formula	symmetry	case	theory	remark	total spin moment ms of the cell [Bohr magnetons]	maximum local spin moment [Bohr magnetons]
magnesium carbide Mg₂C	No. 225	Co-for-Mg substitution (Co_Mg), substitution level 1/32	r²SCAN	-	3	2.258
Ruddlesden-Popper Sr2TiO4	I4/mmm	K substituting for Sr, 1 in 10	GGA-PBEsol	doubtful: the moment doesn't fit the electron count, so bands are partly filled on this k-mesh	0.702	0.065
rubidium scandium indium chloride Rb₂ScInCl₆	No. 148	neutral Cl self-interstitial (Clᵢ), calculated in a cell of 30 atoms	TASK	-	1	0.430
ZnBi2MnO6	R3	neutral Zn-on-Bi antisite (site 1 of 2), 30-atom cell	TASK	-	8.002	3.143
KCdSbCl6	P312	neutral K interstitial, 27-atom cell	GGA-PBEsol	doubtful: two programs disagree under PBEsol	1	0.446
zirconium cobalt silicide Zr₂Co₁₂Si₇	No. 174	Ga-for-Si substitution (Ga_Si) (site 1 of 3), substitution level 1/14	r²SCAN	doubtful: the moment doesn't fit the electron count, so bands are partly filled on this k-mesh	9.143	1.227
In5AlSb6	P3m1	neutral Li interstitial, 36-atom cell	GGA-PBEsol	doubtful	0.106	0.010
beryllium cadmium zinc sulfide BeCdZn₂S₄	No. 160	neutral Cu interstitial (Cuᵢ), calculated in a cell of 32 atoms	optPBE-vdW	doubtful	0.229	0.022